Computed values

r²SCAN+rVV10 run on F adsorbed on clean Ag(100), coverage 12.0 nm⁻², surface unit cell of 1.33 nm² (remark: a rebuilt layer, which a real surface needn't reach; from a provisional projection) finished: mean Ag–Ag back-bond ICOHP before modification (intact bonds, lifted surface Ag bonded to 5 added F) = -0.77 eV, average ICOHP of the intact back bonds to Ag after modification, for a lifted surface Ag atom bonded to 5 added F = -0.14 eV